Computed values

Task: estimate the DFT-HSE06 result for RhMg4LiF12 in Cmm2.
Answer: calculated band gap 3.26 eV

Q: What does an optimally tuned hybrid give for ScH2Cl in P-3m1?
A: The calculated band gap is 0.97 eV.

Task: estimate the DFT-r2SCAN result for V4U4CuCs3O24 in P1.
Answer: calculated band gap 0.85 eV

Q: What does G0W0 with spin-orbit coupling give for zirconium vanadate in Pa-3?
A: The calculated band gap is 4.65 eV.
As measured, it has an optical gap of 2.05 eV (ceramic, 298 K, UV-vis absorption).

Q: What does DFT-HSE06 give for Sr9B8O2N12S5 in C2?
A: The calculated band gap is 1.68 eV.

Task: estimate the DFT-HSE06 result for LiB24N24 in P-31m.
Answer: calculated band gap 1.13 eV

Task: estimate the DFT-HSE06 result for Ba3Si6O12N2 in R-3.
Answer: calculated band gap 6.62 eV
In the lab, Ba3Si6O12N2 (P-3) shows an optical gap of 5.25 eV (powder, Tauc plot with exponent 1/2, diffuse reflectance).

Task: estimate the DFT-HSE06 result for As18H16S22 in P-1.
Answer: calculated band gap 2.83 eV